Simulation summary

cobalt at the Σ3 (111)[1-10] symmetric tilt grain boundary in fcc iridium, one solute atom per 0.77 nm² by r2SCAN meta-GGA (remark: this method missed its lab check) -> segregation energy at the most stable site, relative to a substitutional site in bulk Ir (negative = favorable segregation) -0.11 eV
Pd segregant at the O-terminated Ir(111)/SiO2(0001) coincidence interface (SiO2 as α-quartz), one solute atom per 0.83 nm², matched at 13:4 surface cells, rotated by 13.9°, SiO2 strained by -0.4% and -0.4% by r2SCAN meta-GGA (remark: not checked against measurements; an idealized interface, with no sites tried inside the SiO2; the partner has distorted) -> segregation energy at the most stable site, relative to a substitutional site in bulk Ir (negative = favorable segregation) -0.92 eV
Mn at the coincidence interface of Ir(111) with TiN(001), one solute atom per 1.02 nm², matched at 16:11 surface cells, rotated by 4.3°, TiN strained by 3.6% and 0.3% by r2SCAN meta-GGA (remark: not checked against measurements; an idealized interface, with no sites tried inside the TiN) -> segregation energy at the most stable site, relative to a substitutional site in bulk Ir (negative = favorable segregation) -0.20 eV
Ru at the Ir(111)/α-Al2O3(0001) coincidence interface with Al-terminated α-Al2O3, substituting on the most compressed Ir site, one solute atom per 0.77 nm², matched at 3:1 surface cells, rotated by 30°, Al2O3 strained by -1.1% and -1.1% by r2SCAN meta-GGA (remark: not checked against measurements; an idealized interface, with no sites tried inside the Al2O3; the cell's two interfaces act on each other across the thin layer) -> segregation energy from substitutional solution in bulk iridium (negative when the solute is bound) -0.11 eV
cobalt at the coincidence-lattice interface of iridium (111) with the nitrogen-terminated (0001) face of WC-type TaN, substituting on the most compressed Ir site, one solute atom per 1.02 nm², matched at 16:13 surface cells, rotated by 13.9°, TaN strained by 2.7% and 2.7% by r2SCAN meta-GGA (remark: not checked against measurements; an idealized interface, with no sites tried inside the TaN) -> segregation energy from substitutional solution in bulk iridium (negative when the solute is bound) -0.20 eV
Al at the coincidence-site interface formed by Ir(111) and wurtzite-type AlN(000-1) with N termination, one solute atom per 0.77 nm², matched at 4:3 surface cells, rotated by 30°, AlN strained by 1% and 1% by RPBE (remark: not checked against measurements; an idealized interface, with no sites tried inside the AlN) -> segregation energy at the most stable site, relative to a substitutional site in bulk Ir (negative = favorable segregation) -0.68 eV